Simulation summary

CmRuCu [Imma]; DFT (r2SCAN); Cm 6d orbital occupancy per atom: 2.4; Cm 6d band centre vs. EF (occupied states): -2.68 eV; Cm 5f orbital occupancy per atom: 7.1; Cm 5f band centre vs. EF (occupied states): -3.26 eV; Ru 4d orbital occupancy per atom: 7.4; band center ε_4d − EF of occupied Ru states: -2.27 eV